DFT results

DFT (r2SCAN) predicts that TmPt7Sn2 in I4/mmm has a density of 16.08 g/cm³, an energy above competing phases of 48 meV/atom and a states at Fermi level of 0.41 per eV per atom.
r2SCAN+rVV10 predicts that As3BrO6Pb2 in P2_1/m has a bulk modulus of 33 GPa.
G0W0@r2SCAN (with r2SCAN's spin-orbit coupling added) gives barium bismuth tantalate in I4/mmm a calculated least direct gap by G0W0 with spin-orbit coupling of 3.46 eV and a calculated excess of the least direct gap over the band gap by G0W0 with spin-orbit coupling of 0.31 eV.
DFT (r2SCAN) gives V10Ge3Si3 in Fmm2 a ratio of the second-greatest to the greatest of the three principal plasma energies of 1, a share of sunlight that a flat surface absorbs of 43 %, a transmittance of daylight through a film 10 nm thick of 20 %, a plasmonic quality −ε1/ε2 at 800 nm of 0.00, a reflectance at 800 nm of 58 % and a contrast of the reflectance between polarisations at 800 nm of 3 points.
DFT (r2SCAN) predicts that Al15Rh7Ti8 in Imm2 has a width of the hyperbolic range of photon energy of 0.00 eV, a chroma C* of 3, a lightness L* of 74, a redness a* of 3, a yellowness b* of 0.0 and a least plasma energy over polarisations of 1.32 eV.
DFT (r2SCAN) predicts that Ag2MnS4Si (101) in I-4 has a surface energy of 0.46 J/m².
r2SCAN+rVV10 predicts that claudetite II (arsenic trioxide) in P2_1/c has a density of 4.11 g/cm³, an energy above competing phases of 7 meV/atom and a cohesive energy of 4.23 eV/atom. When As2O3 (P21/c) is measured, the density is 4020 kg/m³ (monoclinic (claudetite II)) and the cohesive energy is 4.1007 eV per atom (claudetite, 0 K).
r2SCAN+rVV10 predicts that Ba2Pd2Sn (011) in Immm has a surface energy of 0.71 J/m².
DFT (r2SCAN) gives Al3B10Mg2 (0001) in P6/mmm a surface energy of 1.87 J/m².
r2SCAN+rVV10 predicts that orthorhombic potassium thioantimonate (001) has a surface energy of 0.36 J/m².
DFT (r2SCAN) gives CdMgTe2 (210) in P-4m2 a surface energy of 0.42 J/m².
HSE06, without spin-orbit coupling gives Ca5VN5 in Pbcm a calculated band gap in the photodiode of 2.79 eV.
DFT (r2SCAN) gives chalcopyrite copper aluminum disulfide in I-42d an electronic permittivity by r2SCAN of 6.00.
DFT (r2SCAN) predicts that the (100) surface of Sc4GaS3 in I4/mmm has a surface energy of 0.74 J/m².
DFT (r2SCAN) predicts that Mn3Al2B2 in Cmmm has a bulk modulus of 119 GPa.
Boltzmann equation in r2SCAN, with Al's mass set to 69.7 gives Al2O5Zn2 in R3m (temperature: 300, mass of: Al, mass: 69.7) a mean lattice thermal conductivity at 300 K by the Boltzmann equation in r2SCAN, with one element's mass changed of 14.49 W/(m K), a lattice thermal conductivity in its best direction at 300 K by the Boltzmann equation in r2SCAN, with one element's mass changed of 15.97 W/(m K), a lattice thermal conductivity in its worst direction at 300 K by the Boltzmann equation in r2SCAN, with one element's mass changed of 11.53 W/(m K), a ratio of the best direction's lattice thermal conductivity to the worst's at 300 K by the Boltzmann equation in r2SCAN, with one element's mass changed of 1.38, a mean lattice thermal conductivity with one isotope of each element at 300 K by the Boltzmann equation in r2SCAN, with one element's mass changed of 14.80 W/(m K) and a mean width of the phonons, as a share of their frequency, at 300 K by the Boltzmann equation in r2SCAN, with one element's mass changed of 2.24 %.
DFT (r2SCAN) predicts that LiPr4IrO8 in Cmmm has a formation energy of -2.94 eV per atom.
DFT (r2SCAN) predicts that C3NTi4 in R-3m has a density of 5.03 g/cm³, an energy above competing phases of 6 meV/atom, a cohesive energy of 7.04 eV/atom and a states at Fermi level of 0.18 per eV per atom.
DFT (r2SCAN) predicts that HfNi2Si3 in I4/mmm has a net magnetic moment of 0.00 μB per atom.
DFT (r2SCAN) gives triclinic bismuth tantalate (010) an ionization potential of 5.79 eV.
hybrid DFT (HSE06) predicts that Ca2IrO6Tl in C2/m (remark: without scattering by spins) has a lattice thermal conductivity along a at 300 K by the Boltzmann equation in HSE06 of 1.77 W/(m K), a lattice thermal conductivity along b at 300 K by the Boltzmann equation in HSE06 of 9.35 W/(m K), a lattice thermal conductivity along c at 300 K by the Boltzmann equation in HSE06 of 2.63 W/(m K), a mean lattice thermal conductivity with one isotope of each element at 300 K by the Boltzmann equation in HSE06 of 4.60 W/(m K) and a lattice thermal conductivity in its best direction at 300 K by the Boltzmann equation in HSE06 of 9.35 W/(m K).
DFT (r2SCAN) predicts that Mg2CdZn2Se5 in Imm2 has an electron-phonon coupling λ with 0.05 holes per atom in r2SCAN of 0.198, a logarithmic mean energy of the phonons that couple with 0.05 holes per atom in r2SCAN of 9.3 meV, a superconducting temperature by anisotropic theory with 0.05 holes per atom in r2SCAN of 0.0 K and a superconducting temperature with 0.05 holes per atom in r2SCAN of 0.0 K.
DFT (r2SCAN) predicts that Co21B6Sb2 in Fm-3m has a calculated band gap of 0.00 eV.
DFT (r2SCAN) gives Ca2Li3O6Sb in Fddd a volume of 11.7 Å³ per atom.
DFT (r2SCAN) gives BeC2Lu2 in I4/mmm a share of the positive part of the expansion at 300 K that modes with a negative Grüneisen parameter cancel, by r2SCAN of 5 % and a mean linear thermal expansion at 300 K in the full quasi-harmonic approximation by r2SCAN of 6.9 10⁻⁶/K.
r2SCAN+DMFT at 600 K with a fixed double counting, paramagnetic, with an assumed rate for phonons gives Mn6ScSi6 in P6/mmm a resistivity at 600 K by DMFT of 97 μΩ cm.
r2SCAN+rVV10 predicts that AlInO2 in Ima2 has a volume of 14.0 Å³ per atom.
DFT (r2SCAN) predicts that PtAl5 in Cmmm has a density of 5.98 g/cm³, a cohesive energy of 4.27 eV/atom and a states at Fermi level of 0.388 per eV per atom.
DD-r2SCANH with spin-orbit coupling gives SrPo in Fm-3m an excess of the least direct gap over the band gap by DD-r2SCANH of 0.25 eV.
DFT (r2SCAN) gives Mg2O3Sr in P-3m1 a density of 4.38 g/cm³ and a cohesive energy of 5.06 eV/atom.
r2SCAN, from the optical spectrum gives C2GeTi3 in P6_3/mmc a plasma energy of the free electrons of 4.21 eV.
HSE06, with r2SCAN's spin-orbit correction and a shift set by hand gives chalcopyrite zinc germanium arsenide in I-42d (wavelength: 940, thickness: 600, diameter: 5, bias: 1.2, gap: HSE06, bands: hse06, shift: 0.1) (remark: with an input set by hand) a calculated band gap in the photodiode of 1.15 eV.